According to B3LYP-D4/C-PCM, the second TS in the Si-O bond-breaking reaction of the SiO2 model cluster Si(OH)3-OSi(OSiH3)3 with HF2⁻(aq) (3 further explicit waters, etchant at 1 mol/L, associative path; at this point: H transfer) has a Si–O(leaving group) distance of 1.913 angstrom and a magnitude of the imaginary vibrational frequency of 120 cm⁻¹.
According to rev-vdW-DF2, Si3H8(ads) → SiH3SiH2SiH2(ads) + H(ads) on Si-terminated IrSi(011), axes b < a < c, at an Si precoverage of 7.6 nm⁻² (surface cell area 1.57 nm²) has a Si-H bond length in the transition state (breaking bond) of 1.70 angstrom, a magnitude of the imaginary frequency at the transition state in the rigid-slab approximation of 149 cm⁻¹, a q_Bader(ads) at the TS of -0.26 e and an E_ZPE(TS) − E_ZPE(IS) of -0.07 eV.
At the rev-vdW-DF2 with HSE06 band edges level, O-site P (P(O)) in alpha-quartz GeO2 (P3121, trigonal) (chemical potentials referenced to the elemental phases) (remark: an unsure finite-size correction; not checked against measurements) shows a defect charge state q (EF at midgap) of 3 e.
According to HSE06 on r2SCAN geometries, an O atom (neighbours In at 2.08 Å (which has 4 O), In at 2.11 Å (6 O), Zn at 2.11 Å (4 O), In at 2.25 Å (6 O); 2.93 Å from the defect) at an O vacancy with one H 4.0 Å away (charge 0; as H on metal; the missing O was bonded to 3 In and 1 Ga; the metals nearest to the vacant site are In at 1.8 Å, In at 1.9 Å, In at 2.5 Å, In at 3.3 Å and In at 3.4 Å) in amorphous In-Ga-Zn oxide (In:Ga:Zn = 4:1:1) (remark: a learned potential made the glass; it may ionize in a larger cell; this form is never the stable one in HSE06) has a s-channel spin population in the atom's projector augmented-wave sphere of 0.008 electrons and a p contribution to the atom's net spin in its projector augmented-wave (PAW) sphere of 0.079 electrons.